DFT results

Calculations on Ca2Cu3Ga5 (P-4m2) with DFT-r2SCAN yield a width of the hyperbolic frequency range of 0.00 eV and an avg. Im ε$_{inter}$ for λ from 800 to 2500 nm of 35.

Calculations on NASICON-type As$_{3}$NaO$_{12}$Ti$_{2}$ with DFT-r2SCAN yield a VB1–VB2 splitting of 0.05 eV.

With DFT-r2SCAN, we obtain for the Sc-Rh-Pd-Al compound ScRhPdAl (F$\bar{4}$3m) an aluminum 3p occupation number per atom of 2.3 and an aluminum 3p band centre (filled states only, Fermi level at zero) of -3.44 eV.

With r2SCAN shifted to the HSE06 gap, we obtain for LiCl·H$_{2}$O (Cmcm) a refractive index n$_{a}$ at 589 nm of 1.64, a RI at 589 nm (along b) of 1.61 and a refractive index for 589 nm light polarised parallel to the c-axis of 1.62. In the lab, LiCl(H2O) (tetragonal, P42/nmc) shows a refractive index of 1.63 (at 589 nm).

With r2SCAN+rVV10, we obtain for sodium strontium tantalum sulfide (NaSrTaS$_{4}$) (P2$_{1}$/m) a m$_{e}$* of 1.10 m_0.

Calculations on rubidium protactinium uranium sulfide (Rb$_{3}$PaU$_{3}$S$_{8}$) (R$\bar{3}$m) with r2SCAN+rVV10 yield a rubidium 4p occupation number per atom of 6.0, a rubidium 4p band centre (filled states only, Fermi level at zero) of -12.42 eV, a protactinium 6d occupation number per atom of 2.4, a protactinium 5f occupation number per atom of 1.8, a protactinium 5f band centre (filled states only, Fermi level at zero) of -1.46 eV and a uranium 6d occupation number per atom of 2.0.

Calculations on the Nb-Co-Ni compound Nb$_{4}$CoNi (I422) with DFT-r2SCAN yield a CIELAB lightness of 82, a CIELAB a* (+ red, − green) of 1, a b* value of 2 and a metric chroma C*$_{ab}$ of 3.

With DFT-r2SCAN, we obtain for W4Ir5Ga (P4/mmm) a 400–700 nm absorption cross section per volume of a sphere in water in the small-particle limit of 9.2 μm²/μm³ and a 700–1350 nm absorption cross section per volume of a sphere in water in the small-particle limit of 4.5 μm²/μm³.

With DFT-r2SCAN, we obtain for Pd6AuIn (P-6m2) an ε$_{2}$ at 3 eV excluding the intraband (Drude) term of 11 and an ε$_{2}$ at 5 eV excluding the intraband (Drude) term of 5.5.

Calculations on AsAuTe (P$\bar{1}$) with r2SCAN+rVV10 yield a N(E$_{F}$) of 0.33 per eV per atom.

Calculations on Ba$_{2}$N$_{2}$Se (C2/c) with r2SCAN+rVV10 yield a theoretical bandgap of 0.58 eV.

With DFT-r2SCAN, we obtain for the Ti-Pt-Cu compound TiPt$_{9}$Cu$_{2}$ (P4/mmm) a single-crystal elastic constant C11 of 329 GPa, a single-crystal elastic constant C12 of 205 GPa, a single-crystal elastic constant C13 of 206 GPa, a single-crystal elastic constant C33 of 329 GPa, a single-crystal elastic constant C44 of 100 GPa and a single-crystal elastic constant C66 of 107 GPa.

With DFT-HSE06, we obtain for thallium palladium sulfide (TlPd$_{2}$S$_{3}$) (P$\bar{3}$m1) a theoretical bandgap of 1.09 eV.

Calculations on the Mg-Au-Sn compound Mg$_{6}$AuSn$_{2}$ (Immm) with DFT-r2SCAN yield a N(E$_{F}$) of 0.41 per eV per atom.

With DFT-r2SCAN, we obtain for YPtAl (Pnma) a Drude plasma energy ħΩ_p of 3.56 eV, an rms Fermi velocity ⟨v_F²⟩^(1/2) of 4.46 ×10⁵ m/s, a ρλ of 19.4 ×10⁻¹⁶ Ω m², a minimum plasma frequency of 2.88 eV, a largest principal plasma frequency of 3.86 eV and a ρλ product along the best axis of 16.8 ×10⁻¹⁶ Ω m².

With DFT-r2SCAN, we obtain for the Hf-Fe-In compound Hf$_{3}$Fe$_{2}$In$_{3}$ (P$\bar{6}$2m) an ε$_{2}$ at 0.5 eV excluding the intraband (Drude) term of 65, an ε$_{2}$ at 0.75 eV excluding the intraband (Drude) term of 44, an ε$_{2}$ at 1 eV excluding the intraband (Drude) term of 33, an ε$_{2}$ at 1.25 eV excluding the intraband (Drude) term of 28, an ε$_{2}$ at 1.5 eV excluding the intraband (Drude) term of 29 and an ε$_{2}$ at 2 eV excluding the intraband (Drude) term of 21.

Calculations on copper nickel fluoride (Cu$_{2}$NiF$_{5}$) (Cmcm) with r2SCAN+U yield an average QTAIM atomic volume of Cu of 11.3 Å³, an average QTAIM atomic volume of Ni of 8.9 Å³ and an average QTAIM atomic volume of F of 13.9 Å³.

Calculations on lanthanum iridium germanide (LaIr$_{6}$Ge$_{6}$) (P6/mmm) with DFT-r2SCAN yield a 400–700 nm absorption cross section per volume of a sphere in water in the small-particle limit of 14 μm²/μm³ and a 700–1350 nm absorption cross section per volume of a sphere in water in the small-particle limit of 2.9 μm²/μm³.

Calculations on calcium titanium tungsten oxide (CaTi$_{2}$WO$_{8}$) (C2/m) with DFT-r2SCAN yield a single-crystal elastic constant C44 of 115 GPa, a single-crystal elastic constant C55 of 56.0 GPa, a single-crystal elastic constant C66 of 45.4 GPa, a single-crystal elastic constant C15 of 41.4 GPa, a single-crystal elastic constant C25 of -30.0 GPa and a single-crystal elastic constant C35 of 13.5 GPa.

Calculations on lanthanum yttrium sulfide (LaY$_{3}$S$_{4}$) (Pm$\bar{3}$m) with DFT-r2SCAN yield an enthalpy of formation of -2.26 eV atom⁻¹.

With r2SCAN+U, we obtain for cesium cerium chloride (CsCeCl$_{4}$) (Cmcm) a minimum cerium–chlorine bond distance d$_{min}$ of 2.68 angstrom and a minimum cesium–chlorine bond distance d$_{min}$ of 3.50 angstrom.

Calculations on the Hf-Zr-Ir-In compound Hf$_{2}$ZrIr$_{2}$In$_{3}$ (Amm2) with DFT-r2SCAN yield a size of the Zr NMR quadrupolar coupling C$_{Q}$ of 44.9 MHz and a highest NQR transition frequency for Zr of 13.3 MHz.

With DFT-r2SCAN, we obtain for gallium tin germanide (GaSn$_{2}$Ge) (I$\bar{4}$2d) an incompressibility of 48 GPa.

Calculations on hafnium titanium arsenide (HfTiAs) (I4/mmm) with DFT-r2SCAN yield a shear modulus μ of 77.4 GPa, an elastic modulus (E) of 198 GPa, a Poisson ratio (ν) of 0.28, a density of 9.67 g/cm³, a bulk modulus B of 152 GPa and a universal anisotropy index (5G_V/G$_{R}$ + K$_{V}$/K$_{R}$ − 6) of 0.67.

Calculations on Ag3CoBr2Cl6 (P-1) with DFT-HSE06 yield a theoretical bandgap of 0.07 eV.

With DFT-HSE06, we obtain for PbPo$_{2}$Tl$_{2}$ (R$\bar{3}$m) a theoretical bandgap of 0.63 eV.

With r2SCAN+U, we obtain for CCeNa$_{2}$O$_{7}$P (P2$_{1}$/m) a volume per atom of 14.4 Å³ per atom.

Calculations on magnesium iridium silicide (Mg$_{4}$Ir$_{7}$Si$_{6}$) (Im$\bar{3}$m) with DFT-r2SCAN yield a 5d-projected local density of states at the Fermi level per eV per iridium atom of 0.51 and a 3p-projected local density of states at the Fermi level per eV per silicon atom of 0.35.

With r2SCAN+rVV10, we obtain for thallium silver yttrium bromide (TlAg$_{2}$YBr$_{6}$) (R3) a m*$_{DOS}$ (electrons) of 0.59 m_0, an effective density of states at the conduction band edge at 300 K of 1.1e+19 cm⁻³, an energy offset of the second conduction band from the first of 0.68 eV, an effective mass of a hole (m*$_{h}$) of 1.2 m_0, a m$_{dh}$* of 4.0 m_0 and a VB effective density of states at 300 K of 2e+20 cm⁻³.

Calculations on the Y-Mg-Cu compound Y$_{2}$Mg$_{2}$Cu$_{15}$ (R$\bar{3}$m) with DFT-r2SCAN yield a 4d-projected local density of states at the Fermi level per eV per yttrium atom of 1.34 and a 3d-projected local density of states at the Fermi level per eV per copper atom of 0.13.

With DFT-r2SCAN, we obtain for NaO$_{12}$PSi$_{2}$Ta$_{2}$ (Cc) a spin-orbit-corrected cohesive energy E$_{coh}$ of 6.40 eV atom⁻¹.

With r2SCAN+rVV10, we obtain for TlHgIrCl6 (P312) a volume per atom of 28.1 Å³ per atom.